DFT results

Calculations on RbSn2Br5 [I4/mcm] with vdW-DF-cx yield an atomic volume of 31.6 A^3/atom.
With HISS, we obtain for CdInAsS(11-20) surface [No. 160] (10.6 Å thin film) a calculated min. direct gap of 2.055 eV.
With rVV10, we obtain for Mn substituting for Mg (next to 4 Ir, 4 Mg and 3 Si) in Mg3Ir2ZnSi2 [P3m1] (1 in 12) a N(E) within ~0.4 eV of E_F of 0.282 states/eV per atom, a near-E_F spin polarization of 6.68 %, a net magnetic moment of the simulation cell (spin only) of 3.967 μ_B and a maximum local spin moment of 3.678 μ_B.
Calculations on Cs2CuNbS4 [No. 70] with hybrid DFT (HSE06) yield a formation enthalpy of -1.23 eV/atom.
With DFT (PBEsol), we obtain for BaCu2HfSe4(100) surface [No. 23] (12.6 Å thin film) a surface energy of 0.42 J m⁻².
With DFT (r2SCAN), we obtain for a magnesium dopant on a scandium site in BaSc2Pt2 [No. 139] (1 out of 10) a substitutional energy of 0.22 eV.
Calculations on Ni3Fe(0001) surface [No. 194] (6.0 Å thin film) with r2SCAN+rVV10 yield a magnetic moment of 1.33 μ_B/atom.
Calculations on the (110) surface of Ir3Pt [P4/mmm] (9.6 Å film) with SG4 yield a N(E) within ~0.2 eV of E_F of 1.273 states/eV per atom.
Calculations on an antimony dopant on a platinum site (next to 2 Cu and 10 Pt) in Pt7Cu [No. 225] (1 out of 28) with SOGGA (remark: doubtful: it includes the strain energy of another functional's geometry) yield a substitutional energy of -0.67 eV.
With DFT (r2SCAN), we obtain for Ag2SiSeTe2 [No. 36] a m_h* (harmonic average over directions) of 0.586 mₑ.
With PET-OMAD-S (machine-learned potential), we obtain for a neutral vacant germanium site (site 3 of 4) in Pt4Ni4Ge5Si3 [No. 8] (relative to the pure elements, supercell of 32 atoms) an E_form of 1.32 eV.
With PET-OMat-S (machine-learned potential), we obtain for a manganese dopant on a copper site in IrCuAl6 [No. 123] (1 out of 4) a substitutional energy of -0.75 eV.
With MS-B86bl, we obtain for Cu3SbSe4 [No. 31] a N(E) within ~0.4 eV of E_F of 0.334 states/eV per atom.
With hybrid DFT (HSE06), we obtain for AuSb [No. 62] a calculated band gap of 0.00 eV.
With r2SCAN+D3(BJ)-ATM, we obtain for Ga4NP2Sb [No. 156] a formation enthalpy of -0.17 eV/atom.
With DFT (PBEsol), we obtain for NaCl-type TmAs(110) surface (6.1 Å thin film) a workfunction of 3.89 eV.
With DFT (r2SCAN), we obtain for a neutral vacant niobium site (site 4 of 4) in Ta2Nb4As3P3 [No. 8] (simulation box of 36 atoms) an average outward breathing displacement of the defect's nearest neighbours of -0.016 Å and a maximum displacement of a host atom from its unrelaxed position of 0.104 Å.
With DFT (PBEsol), we obtain for a zinc dopant on a palladium site in VPdNi4 [No. 216] (1 out of 4) a N(E) within ~0.4 eV of E_F of 1.029 states/eV per atom.
Calculations on a carbon dopant on a nitrogen site (next to 4 In) in In4AlN3P2 [No. 160] (with 16.7% carbon) with OFR2 yield a N(E) within ~0.4 eV of E_F of 0.147 states/eV per atom.
Calculations on a 2D sheet of SbAsTe3 [No. 12] (2 ML) with rVV10 yield an E_vac − E_VBM of 4.95 eV.
With DFT (r2SCAN), we obtain for the neutral copper interstitial in rhabdophane-type LaPO4 (relative to the pure elements, supercell of 36 atoms) an E_form of 3.27 eV.
With HISS, we obtain for Ba2AgIn2(010) surface [No. 12] (10.4 Å thin film) a calculated band gap of 0.00 eV.
Calculations on a neutral Mg-on-Zr antisite (next to 4 Hf and 8 Zr) in MgHfZr6 [P4/mmm] (32-atom cell, from the pure elements) with hybrid DFT (HSE06) (remark: doubtful: it includes the strain energy of another functional's geometry) yield an E_form of 0.29 eV.
With DFT (PBEsol), we obtain for a neutral niobium-on-hafnium antisite (site 1 of 2) in Hf3Ta2NbC6 [No. 2] (simulation box of 24 atoms) a N(E) within ~0.4 eV of E_F of 0.286 states/eV per atom.
Calculations on BaHBrCl [No. 6] with DFT (r2SCAN) yield a Hill-averaged shear modulus G_H of 9.10 GPa, an E_Hill of 24.75 GPa, a mixing energy relative to BaHBr2 and BaHCl2 in the P2/m structure of 11.71 meV per atom, an isotropic Poisson ratio (VRH) of 0.360, a polycrystalline P-wave velocity of 3.273 km s⁻¹ and a v_t (polycrystal) of 1.530 km s⁻¹.
With DFT (r2SCAN), we obtain for Sc8CN3S3 [R-3m] a lattice constant a of 6.709 Å and a c-axis length of 17.37 Å.
Calculations on La2Sb(100) surface [No. 139] (4.6 Å thin film) with DFT (r2SCAN) yield a surface energy of 0.85 J m⁻².
With DFT (PBEsol), we obtain for CeNiAl3Si [No. 8] a formation enthalpy of -0.54 eV/atom.
With TM, we obtain for YHfSb(100) surface [No. 129] (8.5 Å thin film) a N(E) within ~0.2 eV of E_F of 1.149 states/eV per atom.
With hybrid DFT (HSE06), we obtain for the (101) surface of ScTi4Ir5 [P4/mmm] (8.7 Å film) (remark: doubtful) a N(E) within ~0.2 eV of E_F of 0.386 states/eV per atom.
Calculations on ScZr2Fe [P4mm] with hybrid DFT (HSE06) yield a N(E) within ~0.4 eV of E_F of 0.568 states/eV per atom.
Calculations on Ag3Cu [No. 187] with HSEsol yield a calculated band gap of 0.00 eV.